orthorhombic MnFe<sub>2</sub>Si<sub>3</sub> (No. 65), cell parameters taken from MnFe<sub>2</sub>Ge<sub>3</sub> by PBEsol => magnetic moment per atom 0.75 Bohr magnetons per atom
MnCo2Sn (Fm-3m), +1% biaxial strain in the (111) plane by PBEsol => magnetic moment per atom 1.26 Bohr magnetons per atom; vs lab value: unstrained MnCo2Sn (Fm-3m): saturation moment per atom 1.27 μB
W3MoCu2Co10 (P4/mmm) by v2-sregTM => magnetic moment per atom 0.25 Bohr magnetons per atom
Ti2CoAl2 (R3m) by r2SCAN => magnetic moment per atom 0.13 Bohr magnetons per atom
monoclinic HfTiVSe<sub>6</sub> (No. 8), +3% strain applied along the [010] axis by BEEF-vdW => magnetic moment per atom 0.13 Bohr magnetons per atom
tetragonal Sc<sub>2</sub>CoSn (No. 123) by HSE06 (remark: doubtful) => magnetic moment per atom 0.25 Bohr magnetons per atom
rhombohedral FeZnPb<sub>2</sub>O<sub>6</sub> (No. 146), cell parameters taken from FeZnSn<sub>2</sub>O<sub>6</sub> by PBEsol => magnetic moment per atom 0.18 Bohr magnetons per atom
ludlockite PbFe<sub>4</sub>As<sub>10</sub>O<sub>22</sub>, biaxially strained by +1% in the (001) plane, cell otherwise fixed by HSE06 (remark: not the ground state) => magnetic moment per atom 0.54 Bohr magnetons per atom